First-principles data

Hf4ZrRh (space group P4/mmm), Y_Hf center (12-fold site), 25% Y-doped by PBEsol+DMFT → highest long-lived on-site d-electron moment in the paramagnetic (PM) phase 0.060 μ_B, largest instantaneous d-shell magnetic moment 1.223 μ_B